Calculated properties

At the r²SCAN level, MgGeF6 [Fm-3m] (on the lattice of MgTiF6) (remark: without LO-TO splitting) shows a top zone-centre optical mode of 656 cm⁻¹.
According to BEEF-vdW, trigonal In2SSe [P3m1, no. 156] (remark: without LO-TO splitting) has a top zone-centre optical mode of 258 cm⁻¹.
According to rVV10, Se5S3 [P1] (remark: without LO-TO splitting) has a top zone-centre optical mode of 386 cm⁻¹.
At the MACE-MPA-0 (machine-learned potential) level, rhombohedral F6Li2MoNa [R-3, no. 148] (+3% axial strain in the [0001] direction) (remark: without LO-TO splitting) shows a top zone-centre optical mode of 493 cm⁻¹.
According to PBEsol, monoclinic AlAs2Ga2InN2 [Pm, no. 6] (at the lattice parameters of InGa2AlN2P2) (remark: without LO-TO splitting) has a top zone-centre optical mode of 593 cm⁻¹.
At the r²SCAN level, cubic SnTi3 [Pm-3n, no. 223] (remark: without LO-TO splitting) shows a top zone-centre optical mode of 326 cm⁻¹.
According to MACE-MPA-0 (machine-learned potential), monoclinic K2Li2O4Pt [C2/m, no. 12] (+0.5% axial strain in the [001] direction) (remark: without LO-TO splitting) has a top zone-centre optical mode of 643 cm⁻¹.
At the MACE-MPA-0 (machine-learned potential) level, L12 Co3Ti [Pm-3m, no. 221] (biaxial ε_∥ = +1.5%, (001) plane) (remark: without LO-TO splitting) shows a top zone-centre optical mode of 280 cm⁻¹.
According to rVV10, monoclinic Se4Sn2Te2Ti [C2/m, no. 12] (remark: doubtful: it relaxed to a cell whose proportions differ from the given one's by over 8%; without LO-TO splitting) has a top zone-centre optical mode of 229 cm⁻¹.
According to PET-MAD-S 1.6 (machine-learned potential), hexagonal KAuI2 (potassium diiodoaurate) [P63/mmc, no. 194] (remark: doubtful: it relaxed to a cell whose proportions differ from the given one's by over 8%; without LO-TO splitting) has a top zone-centre optical mode of 202 cm⁻¹.
At the PBEsol level, tetragonal Ba2O6SbTl [I4/m, no. 87] (under 4 GPa pressure) (remark: without LO-TO splitting) shows a top zone-centre optical mode of 705 cm⁻¹.
As measured, unstrained GeO2 (rutile, P42/mnm) has a highest zone-centre phonon of 870 cm⁻¹ (B2g Raman). According to PBEsol, β-cristobalite-type germanium oxide [I-42d, no. 122] (biaxial ε_∥ = +3%, (001) plane) (remark: without LO-TO splitting) has a top zone-centre optical mode of 911 cm⁻¹.
According to PBEsol, Cs2AuH [R-3m] (remark: without LO-TO splitting) has a top zone-centre optical mode of 502 cm⁻¹.
At the PBEsol level, trigonal CNNb2Ta2 [P3m1, no. 156] (biaxial ε_∥ = -1%, (0001) plane) (remark: without LO-TO splitting) shows a top zone-centre optical mode of 664 cm⁻¹.
According to PBEsol, rhombohedral C4Si3Zr [R3m, no. 160] (remark: without LO-TO splitting) has a top zone-centre optical mode of 865 cm⁻¹.
According to r²SCAN, tetragonal NaPPtS4 [I4/mcm, no. 140] (under 0.5 GPa pressure) (remark: without LO-TO splitting) has a top zone-centre optical mode of 578 cm⁻¹.
At the PET-OMAD-S (machine-learned potential) level, orthorhombic AsBePSn [I212121, no. 24] (remark: without LO-TO splitting) shows a top zone-centre optical mode of 562 cm⁻¹.
According to PBEsol, hexagonal Ni5Pt [P-6m2, no. 187] (biaxial ε_∥ = +0.75%, (0001) plane) (remark: without LO-TO splitting) has a top zone-centre optical mode of 294 cm⁻¹.
At the PET-OMat-S+D3(BJ) (machine-learned potential) level, ScSb3Se6 [R3m] (remark: without LO-TO splitting) shows a top zone-centre optical mode of 268 cm⁻¹.
According to MACE-MPA-0 (machine-learned potential), trigonal MgPbS3Sn [P3m1, no. 156] (remark: without LO-TO splitting) has a top zone-centre optical mode of 285 cm⁻¹.
According to PBEsol, orthorhombic Cd4S3Te [Cmmm, no. 65] (remark: without LO-TO splitting) has a top zone-centre optical mode of 233 cm⁻¹.
At the PBEsol level, rhombohedral Ti2SnC (titanium tin carbide) [R3m, no. 160] (at the lattice parameters of Ti2GaC) (remark: without LO-TO splitting) shows a top zone-centre optical mode of 689 cm⁻¹.
At the r²SCAN level, monoclinic NbPt2Ta [C2/m, no. 12] (biaxial ε_∥ = +2.4%, (001) plane) (remark: without LO-TO splitting) shows a top zone-centre optical mode of 208 cm⁻¹.
At the PBEsol level, CuGeSbTe [R3m] (+3.6% shear strain between [0001] and [11-20]) (remark: without LO-TO splitting) shows a top zone-centre optical mode of 231 cm⁻¹.